Calculated properties

CHCCHCHCHCHO* → CHCCHCCHCHO* + H* on Ru(0001)
functional: harmonic transition-state theory on r2SCAN+rVV10//rev-vdW-DF2
remark: the same calculation in rev-vdW-DF2 missed its lab check on barriers
200 °C forward rate constant, log10(k/s⁻¹): 10.4
300 °C forward rate constant, log10(k/s⁻¹): 10.9
400 °C forward rate constant, log10(k/s⁻¹): 11.3
log10 of the site-normalized backward rate constant in s⁻¹ at unit coverages, 300 °C: 6.3